Simulation summary

high-pressure uranium trioxide, (1 0 0) face, 7.8 Å film by HLE16 -> ionization energy 9.10 eV
Ca₂RaAs₂ (space group P3̄m1), (112̄0) face, 9.7 Å film by r2SCAN -> ionization energy 3.63 eV
ZrHf₄S₄Se₆ (space group Cm), isolated sheet, 1 layer by mTASK -> ionization energy 6.19 eV
double perovskite strontium cobalt tungstate (space group I4/m), (1 0 0) face, 5.5 Å film by r2SCAN+rVV10 (remark: not the ground state) -> ionization energy 4.97 eV
strontium hexafluorogermanate (space group R3̄m), (112̄0) face, 10.7 Å film by r2SCAN+rVV10 -> ionization energy 9.85 eV
SnTiS₃Se (space group Imm2), (1 1 0) face, 15.1 Å film by optB88-vdW -> ionization energy 6.24 eV
zinc silicate (space group I4̄2m), (1 0 1) face, 12.1 Å film by r2SCAN -> ionization energy 7.39 eV
Cu₂MgSiSe₄ (space group I4̄2m), (1 0 0) face, 8.5 Å film by r2SCAN (remark: doubtful: the cells may differ in a second way, such as a distortion that only some of them made, so their differences needn't come from the stated change) -> ionization energy 5.47 eV
SrCoSeO6 (space group P312), (11-20) surface, 4.9 Å film by PBEsol -> ionization energy 6.56 eV
tin disulfide (space group R3̄m), isolated sheet, 1 layer by PBEsol+D3(BJ) -> ionization energy 6.78 eV; vs observed: SnS2 (P-3m1): ionisation energy = 6.44 eV (single crystal, 300 K, slight surface contamination, possible band bending, XPS)
chalcopyrite GaInAs₂, (1 1 0) face, 10.4 Å film by HSE06 -> ionization energy 5.30 eV
Ti₃Te₄ (space group C2/m), (1 1 0) face, 3.6 Å film by HSE06 -> ionization energy 4.49 eV
lithium peroxide (space group Pnma), (1 1 0) face, 7.9 Å film by r2SCAN+rVV10 -> ionization energy 4.79 eV
HgCdS₂ (space group R3m), (112̄0) face, 8.3 Å film by SCAN -> ionization energy 6.04 eV
Hg2As3Br (space group C2/c), (110) surface, 12.1 Å film by r2SCAN -> ionization energy 5.76 eV
K2HSBr (space group P21/m), (010) surface, 7.2 Å film by r2SCAN -> ionization energy 4.95 eV